First-principles data

dissociation of adsorbed (CH3)2NNH2 into adsorbed CH3N(CH2)NH2 and H on CO-precovered Ru(0001) (9.8 CO per nm²), surface cell area 1.02 nm²
functional: harmonic transition-state theory on RPBE//rev-vdW-DF2
remark: the layer rearranges into a higher form than its reference, and a lower one may exist; any barrier to entering the layer is left out; may be too fast, as any rise to the separated fragments isn't counted
log10(reaction probability per collision from the gas) at 300 °C, site blocking by the layer ignored: -20.4

gaseous SiCl3(Me-amd), name: trichloro(N,N'-dimethylacetamidinato)silane
functional: G0W0@ωB97X-D3(BJ)//ωB97X-D3(BJ)
remark: not checked against measurements
vertical ionization energy from occupied level 26 (counted from the HOMO, degenerate levels as one): 27.7 eV
vertical ionization energy from occupied level 27 (counted from the HOMO, degenerate levels as one): 30.9 eV

tetragonal zirconium(IV) silicate (I4_1/amd, #141), complex formed by a phosphorus-on-silicon substitution and a fluorine-on-oxygen substitution (P_Si–F_O), charge -1, spin 1/2, about C1 symmetry, nucleus: Zr with 7 O at 2.14 to 2.33 Å and 1 F at 2.18 Å, with the most spin
functional: PBEsol on HSE06 geometries
remark: this charge is never the stable one
integrated spin magnetization in the atom's Voronoi volume: 0.302 electrons

pristine Cu(111) surface, reaction AlMe2(OiPr) → AlMe(OiPr)* + Me* (dissociative adsorption), 0.88 nm² surface cell
functional: transition-state theory on rev-vdW-DF2//r2SCAN+rVV10
remark: r2SCAN+rVV10 missed its lab check on barriers
log10 k_ads→TS (k in s⁻¹) at 100 °C: 7.4
log10 k_ads→TS (k in s⁻¹) at 200 °C: 8.5
log10 k_ads→TS (k in s⁻¹) at 300 °C: 9.2
log10 k_ads→TS (k in s⁻¹) at 400 °C: 9.7

atomic N adsorbed on bare amorphous HfO2, coverage 0.84 per nm²
functional: ωB97M-V//r2SCAN+rVV10
remark: not checked against measurements; one small patch, and a learned potential made the glass; a bond of the surface opens
binding energy to the surface (negative if bound): -1.86 eV
E(adsorbate/surface) − E(surface) − ½E(N2): 3.14 eV

protonolysis reaction SiH2I2(g) + H2O2(g) → SiH2IOOH(g) + HI(g)
functional: PBE0-D3(BJ)//ωB97X-D3(BJ)
reaction enthalpy ΔHr (298 K): -1.4 kJ/mol

elementary step SiCl3OCH(CH3)2* → SiCl2OCH(CH3)2* + Cl* at the Si/Ti-terminated (0001) surface of Ti5Si3
functional: rev-vdW-DF2
remark: this method missed its lab check; the program warned about an electronic state; an earlier saddle may be higher; further bonds break past the saddle; the top lies below the separated reactants or products
forward activation barrier from the adsorbed reactant: -0.03 eV
ETS − E(gas-phase reactant): -2.59 eV

SiO2 on polar GaN surfaces, O atom (bonded to 1 Si at 1.59 Å and 1 Ga at 1.80 Å with an angle of 126°; 4.1 Å from the defect's centre; 0.9 Å into the amorphous SiO2 from the interface at the Ga face (0001) of GaN) at an N vacancy with added O (charge 0; spin moment 1 μB; 1.4 Å into the GaN from the interface at the Ga face (0001) of GaN) in a stack
functional: PBEsol ΔSCF on HSE06 geometries
remark: atoms' shifts narrowly missed their lab check; one small model of the interface
initial-state O 1s binding energy shift relative to the same atom in the defect-free structure: -1.10 eV
ΔEB^final(O 1s), screening term only, vs. the same atom without the defect: 0.25 eV

gallium dangling bond back-bonded to three N atoms with an F atom added, near the interface of Si3N4 on the polar faces of Al0.25Ga0.75N, within Al0.25Ga0.75N at 0.6 Å from interface 1, formed by Si3N4 and the metal-polar (0001) surface of Al0.25Ga0.75N
functional: HISS
remark: one site in one model; a metastable level in HSE06; a lower structure may be missing; the passivant also bonds to other atoms; the carrier is trapped on other atoms nearby; the same calculation in HSE06 missed its lab check
(+1/0) charge transition level above the VBM of Al0.25Ga0.75N: 1.28 eV

tetragonal moly disilicide (I4/mmm, #139), V_Mo–O complex
functional: PBEsol on rescaled r2SCAN geometries
remark: not checked against measurements
log₁₀(N_vac/N_host) for a trapped O fraction of 0.5 at T = 100 °C: -43.1
log₁₀(N_vac/N_host) for a trapped O fraction of 0.5 at T = 400 °C: -24.4
log₁₀(N_vac/N_host) for a trapped O fraction of 0.5 at T = 800 °C: -15.7

TiN (Fm-3m), cleavage through a sheet of O on N sites in the (100) plane, 2.79 O per nm² or 1 per 4 primitive cells of the plane, neutral cell, cut between atomic planes 2.12 Å apart, with Ti and N outermost on both sides
functional: RPBE on rescaled r2SCAN geometries
remark: not checked against measurements
change in rigid work of separation per O atom relative to the pure crystal: -0.32 eV
rigid-block cohesive strength estimated at the separation of maximum traction in r2SCAN: 25.7 GPa
relative change in maximum cleavage stress with respect to the pristine crystal, estimated at the separation where the r²SCAN traction peaks: -4.7 %

Ti-O bond scission by aqueous OH⁻ in Ti(OSiH3)2(OH)-OSiH3 (a model cluster for Ti silicate), 3 extra explicit H2O, [etchant] = 1 M, hydrolysis pathway
functional: ωB97M-V/SMD//B3LYP-D4
remark: this method missed its lab check; the change with temperature is unreliable; the metal has fewer neighbors than in many solids, so may react far more easily than its film; the metal may hold too few waters; ωB97M-V's barriers on metals are below measured ones; forms with a further bridge, which can be much lower, were left out
activation free energy at 80 °C (largest rise from the reactants or any earlier minimum): 30.4 kJ/mol
log10(k_Eyring/s⁻¹) per bond at 80 °C with 1 mol/L etchant: 8.4

NaTaO3 (perovskite), (110) film at +2% biaxial strain, space group Pna21
functional: r2SCAN+rVV10
remark: not checked against measurements
ΔE_strain relative to the unstrained structure: 33.1 meV per formula unit
mean in-plane stress (positive for tension): 5.1 GPa

rutile tin(IV) oxide (P4_2/mnm, #136), nickel-on-tin substitution (Ni_Sn), charge -1, spin 3/2, about D2h symmetry, nucleus: Sn with 6 O at 2.04 to 2.09 Å, 3.15 Å from the atom with the most spin, mean of 2 alike
functional: r2SCAN on HSE06 geometries
remark: the ground state is unsure
integrated spin magnetization in the atom's Voronoi volume: -0.001 electrons

hexagonal 2H-MoTe2 (P63/mmc) with Mo sites 3.12% occupied by V (4.1×10²⁰ dopants/cm³), layered bulk, neutral dopants in a periodic supercell, undoped r2SCAN+rVV10 lattice parameters, without SOC
functional: LAK on r2SCAN+rVV10 geometries
remark: not checked against measurements
computed band gap of the pristine host: 0.942 eV

zinc-blende gallium monophosphide, nickel-on-gallium substitution (Ni_Ga), spin state with total moment 2 μB for defect charge -1 and 1 μB for defect charge -2
functional: HISS
remark: such values missed their lab check
FWHM at 0 K of the luminescence from electron capture by a centre of charge -1: 0.14 eV
emission linewidth at 0 K for hole capture by the -2 charge state: 0.16 eV

wurtzite-structure AlN containing 16.7 at.% gallium and 16.7 at.% gadolinium relative to total cations, unstressed, one Al32Ga8Gd8N48 SQS, +P to −P along the lowest unconstrained path located, 48 f.u. switched
functional: DFT (r2SCAN)
remark: not checked against measurements
ferroelectric switching barrier: 65.6 meV per formula unit

[Ce(C10H12N2O8)(OH)]²⁻ in aqueous solution, roughly pentagonal bipyramidal, doublet, ligand bound by 2 amine N and 4 carboxyl O; ligand, in any protonation state: ethylenediaminetetraacetate
functional: ωB97M-V/SMD//B3LYP-D4 with no outer waters
highest occupied MO energy: -7.805 eV
E(LUMO) (may correspond to a diffuse state): 0.714 eV
solvation energy from a continuum solvent model: -763.2 kJ/mol
dipole moment in the center-of-mass frame: 12.42 D

the reaction SiCl4* → SiCl3* + Cl* on Ni-terminated δ-Ni2Si(100) (axes b < a < c) precovered with 5.7 CO per nm², 1.05 nm² cell
functional: rev-vdW-DF2
remark: this method missed its lab check on clean surfaces' barriers; the layer rearranges into a higher form than its reference, and a lower one may exist; any barrier to entering the layer is left out
ETS − E(gas-phase reactant): 0.14 eV

a-InZnO (In:Zn = 2:1), In atom (bonded to 6 O at 2.03 to 2.61 Å), sample 8, generated by quenching, no defect introduced
functional: HSE06 on r2SCAN geometries
remark: such values missed their lab check, which had only other elements; a learned potential made the glass
nuclear quadrupole interaction constant C_Q(¹¹⁵In): -301 MHz

solution-phase equilibrium [Sn(C3H3O4)(H2O)3]⁺ ⇄ [Sn(C3H2O4)(H2O)2] + H⁺ + H2O (solvent: water), ligand, in any protonation state: malonate
functional: PBE0-D3(BJ)/SMD//B3LYP-D4 with 12 explicit outer waters
remark: the same calculation in ωB97M-V/SMD missed its lab check; the method's mean absolute error on like measurements is 2.2 log units
−log₁₀ Ka (T = 25 °C): 1.9

polar o-Hf0.5Zr0.5O2 co-doped on the cation sublattice with Ca (6.25%) and Ta (12.5%), zero stress, single Hf13Zr13Ta4Ca2O64 SQS cell, homogeneous polarization switching with polar and spacer layers interchanged
functional: r2SCAN+rVV10
remark: this method missed its lab check; real films switch at far lower fields
Ec,int from the path's maximum slope, forward direction: 9.6 MV/cm
backward intrinsic coercive field (maximum-slope estimate from the switching path): 10.3 MV/cm

Si(100)-(2×1), with one H on each dimer atom, N atom (in a molecule with no bond to the surface; bonded to 2 C and Ta; N-C 1.45 Å, N-Ta 1.98 Å) of intact adsorbed Ta(NMe2)5, coverage 0.85 per nm²
functional: HSE06 ΔSCF on r2SCAN+rVV10 geometries
remark: not checked against measurements
core-level N 1s binding-energy shift (relative to N bonded to 2 C and Ta in gaseous Ta(NMe2)5, 1.45, 1.45 and 1.98 Å from its heavy neighbours): -0.68 eV

wurtzite aluminium nitride, complex formed by an yttrium-on-aluminum substitution and an oxygen-on-nitrogen substitution (Y_Al–O_N), charge 0, spin 1/2, about C1 symmetry, nucleus: Al with 4 N at 1.86 to 1.90 Å, 3.09 Å from the atom with the most spin
functional: hybrid DFT (HSE06)
remark: this charge is never the stable one; the isotropic part lacks core polarization
principal ²⁷Al hyperfine coupling of smallest magnitude: 32.0 MHz
aluminum-27 A-tensor principal value ranked second by magnitude: 32.2 MHz
largest-magnitude principal value of the ²⁷Al hyperfine tensor: 38.5 MHz